DFT results

compound, symmetry, case, method, W magnetic moment in the lowest-energy configuration [μ_B], relaxation volume Ω_rel of the lowest-energy state [Å3], closest W-C contact in the lowest-energy structure [Å], closest W-Ti contact in the lowest-energy structure [Å]
Ti2AlC, "P6_3/mmc, no. 194", diffusion of interstitial tungsten, DFT (r2SCAN), 0.06, 11.6, 2.08, 2.62